Simulation summary

Formula & Symmetry & Theory & Remark & Formation energy [eV atom⁻¹] & observed \\
\hline
MgLa2SiSe6 & R-3 & PBEsol & - & -1.26 & - \\
GeSe & F-43m & TM & doubtful: it includes the strain energy of another functional's geometry & 0.19 & GeSe (Pnma): formation enthalpy -50.3 kJ/mol (298.15 K) \\
NiTaF6 & Fm-3m & LDA & doubtful & -2.70 & - \\
SbAuF6 & R-3 & TM & doubtful: it includes the strain energy of another functional's geometry & -1.84 & - \\
InAl2N2Sb & P3m1 & PET-OMAD-S (machine-learned potential) & - & -0.22 & - \\
KZnP & P-6m2 & r2SCAN+D3(BJ)+SOC & - & -0.58 & - \\
Pd2PtCd2Se8 & C2/m & r2SCAN & - & -0.37 & - \\
ZnGaF5 & Immm & PET-MAD-S 1.6+D3(BJ) (machine-learned potential) & - & -2.73 & - \\